rubidium silver selenide (RbAg3Se2) (P-3m1), selenium-site bromine (BrSe), sublattice concentration 1/12 / mBEEF (remark: doubtful: it includes the strain energy of another functional's geometry) / substitution energy 0.83 eV
Al3AgAs2Te2 (P-4m2), tellurium-site selenium (SeTe), sublattice concentration 1/8 / LDA (remark: doubtful: it includes the strain energy of another functional's geometry) / substitution energy -0.57 eV
lanthanum tin bismuth telluride (La8SnBi4Te3) (R-3m), bismuth-site antimony (SbBi) (site 1 of 2), sublattice concentration 1/8 / r2SCAN / substitution energy -0.44 eV
alpha′-InAg3 (Pm-3m), indium-site copper (CuIn), sublattice concentration 1/8 / PBEsol (remark: doubtful) / substitution energy 0.47 eV
barium digermanide (Pnma), barium-site strontium (SrBa) (9-fold site), sublattice concentration 1/16 / r2SCAN / substitution energy 0.20 eV
Hf4S4SeTe3 (P3m1), Y substituting for Hf (next to 3 S and 3 Se), 1 in 12 / HSE06+D3(BJ) (remark: doubtful: it includes the strain energy of another functional's geometry) / substitution energy -0.67 eV
pentatantalum trisilicide (Fmmm), silicon-site chromium (CrSi) (9-fold site), sublattice concentration 1/12 / PBEsol / substitution energy 3.16 eV
Pb3CdS2Te2 (Pm), Ag substituting for Cd, 1 in 4 / r2SCAN+rVV10 (remark: doubtful) / substitution energy 1.18 eV
Zr3Pd4 (R-3), Ni substituting for Pd (site 2 of 3), 1 in 16 / MACE-MPA-0 (machine-learned potential) / substitution energy 0.87 eV
cadmium mercury zinc sulfide (CdHg3Zn4S8) (P3m1), zinc-site aluminum (AlZn) (site 2 of 4), sublattice concentration 1/12 / LDA (remark: doubtful: it includes the strain energy of another functional's geometry) / substitution energy 0.31 eV
CsCl-type CdTm (Pm-3m), cadmium-site indium (InCd), sublattice concentration 1/16 / SevenNet-0 (machine-learned potential) / substitution energy -0.30 eV
TiRh3 (P63/mmc), Fe substituting for Rh, 1 in 18 / r2SCAN / substitution energy 0.55 eV
Hf4C2SbAs (P-6m2), Zr substituting for Hf (site 1 of 2), 1 in 16 / PBEsol / substitution energy -0.07 eV
CsCl-type ruthenium aluminide, ruthenium-site tin (SnRu), sublattice concentration 1/16 / PBEsol / substitution energy 1.07 eV
scandium indium aluminum nitride (Sc3In3AlN7) (R3m), scandium-site hafnium (HfSc) (site 1 of 3), sublattice concentration 1/9 / r2SCAN (remark: doubtful) / substitution energy 0.44 eV
RuCd2C6N6 (P-31m), P substituting for N, 1 in 18 / PET-OMat-S (machine-learned potential) / substitution energy 2.68 eV
hafnium germanide (Hf3Ge2) (P4/mbm), hafnium-site bismuth (BiHf) (4-fold site), sublattice concentration 1/18 / BLYP (remark: doubtful: it includes the strain energy of another functional's geometry) / substitution energy 2.93 eV
Sr2ZnTe2F2 (P-4m2), In substituting for Zn, 1 in 4 / HSE06 (remark: doubtful: it includes the strain energy of another functional's geometry) / substitution energy 1.37 eV
Mg-Pt-Au compound Mg6Pt5Au (P2/m), magnesium-site silver (AgMg) (next to 2 Au, 4 Mg and 6 Pt), sublattice concentration 1/12 / HSE06 / substitution energy 1.38 eV
yttrium scandium sulfide (Y4ScS4) (I4/m), scandium-site indium (InSc), sublattice concentration 1/4 / PBEsol / substitution energy 2.30 eV
titanium manganese selenide (Ti2MnSe6) (C2/m), titanium-site vanadium, sublattice concentration 1/6 / LDA (remark: doubtful: it includes the strain energy of another functional's geometry) / substitution energy 1.43 eV
Sr2Ir3Rh (R-3m), Na substituting for Sr, 1 in 8 / TM (remark: doubtful: it includes the strain energy of another functional's geometry) / substitution energy 1.41 eV
Mo3TaC2N2 (P-6m2), carbon-site chlorine (ClC), sublattice concentration 1/8 / HSE06 / substitution energy 2.11 eV
tantalum niobium vanadium carbide (Ta2Nb3VC3) (P3m1), vanadium-site chromium (Cr_V), sublattice concentration 1/4 / PBEsol / substitution energy 0.74 eV